Computed values

Q: What does HSE06+D3(BJ) give for InSiS3 (space group P-31m)?
A: The bulk modulus is 42 GPa.

Q: What does HSE06+D3(BJ) give for ordered TiS2Br1.5Cl0.5 (space group P1)?
A: The bulk modulus is 29 GPa.

Q: What does MACE-MPA-0 (machine-learned potential) give for Cs2CdS2 (space group Ibam)?
A: The bulk modulus is 20 GPa.

Q: What does DFT-PBEsol give for Ta3W2Ti (space group P4/mmm)?
A: The bulk modulus is 212 GPa.

Task: estimate the MACE-MPA-0 (machine-learned potential) result for K2TiNbO6 (space group Fm-3m).
Answer: bulk modulus 154 GPa

Q: What does DFT-r2SCAN give for alpha-B (space group R-3m) (at 10 GPa)?
A: The bulk modulus is 253 GPa.
In the lab, B (phase not stated) at ambient pressure shows a bulk modulus of 178 GPa (isothermal).

Task: estimate the DFT-PBEsol result for Ta5Ru (space group Cmmm).
Answer: bulk modulus 230 GPa

Task: estimate the PET-MAD-S 1.6 (machine-learned potential) result for Ag3AuSe2 (space group R32).
Answer: bulk modulus 50 GPa

Q: What does DFT-PBEsol give for ordered AlSb0.5As0.5 (space group P-4m2) (1/1 SL)?
A: The bulk modulus is 62 GPa.

Q: What does HISS give for Lu3C (space group Immm)?
A: The bulk modulus is 65 GPa.

Task: estimate the DFT-PBEsol result for Lu3ScIn4 (space group I4/mmm).
Answer: bulk modulus 68 GPa

Task: estimate the DFT-PBEsol result for VRhSn (space group F-43m).
Answer: bulk modulus 165 GPa

Task: estimate the DFT-PBEsol result for W2Ni (space group Cmmm).
Answer: bulk modulus 291 GPa

Task: estimate the DFT-PBEsol result for Ir2FeNi (space group I-4m2).
Answer: bulk modulus 275 GPa

Q: What does DFT-r2SCAN give for MgCd2C3N6 (space group C2/m)?
A: The bulk modulus is 101 GPa.

Task: estimate the DFT-PBEsol result for La2PtAu (space group R-3m).
Answer: bulk modulus 71 GPa

Q: What does DFT-PBEsol give for GaSiO3 (space group P-31m)?
A: The bulk modulus is 149 GPa.

Task: estimate the DFT-PBEsol result for CaHgSe2 (space group R-3m) (remark: doubtful: the cell is unstable against strain in DFT).
Answer: bulk modulus 64 GPa

Q: What does DFT-PBEsol give for BaTa2O6 (space group P-31m)?
A: The bulk modulus is 96 GPa.

Task: estimate the DFT-PBEsol result for RuCu3 (space group I4/mmm).
Answer: bulk modulus 204 GPa

Task: estimate the SevenNet-0 (machine-learned potential) result for BaMgAs2 (space group P-6m2).
Answer: bulk modulus 39 GPa

Q: What does PET-OMat-S+D3(BJ) (machine-learned potential) give for MgGeN2 (space group R-3m)?
A: The bulk modulus is 180 GPa.

Task: estimate the PET-MAD-S 1.6 (machine-learned potential) result for Mo2CuRh (space group P4/mmm).
Answer: bulk modulus 233 GPa

Q: What does DFT-PBEsol give for Ag2ZnSnS2Se2 (space group Fmm2)?
A: The bulk modulus is 61 GPa.

Task: estimate the DFT-PBEsol result for Ti4GePN2 (space group P-6m2).
Answer: bulk modulus 193 GPa

Q: What does DFT-PBEsol give for VTaNb (space group I4mm)?
A: The bulk modulus is 193 GPa.

Task: estimate the DFT-PBEsol result for InCu3S2 (space group C2/m).
Answer: bulk modulus 54 GPa

Q: What does DFT-PBEsol give for MgSnSbBi (space group R3m)?
A: The bulk modulus is 33 GPa.

Q: What does DFT-PBEsol give for Pd3Ni3GeSi2 (space group P-6)?
A: The bulk modulus is 202 GPa.

Q: What does rVV10 give for Sn2BiSbS5 (space group R3m)?
A: The bulk modulus is 37 GPa.

Q: What does DFT-HSE06 give for CaZnAl2 (space group R-3m)?
A: The bulk modulus is 47 GPa.

Q: What does DFT-PBEsol give for La2Zr2O5Te2 (space group I4/mmm)?
A: The bulk modulus is 79 GPa.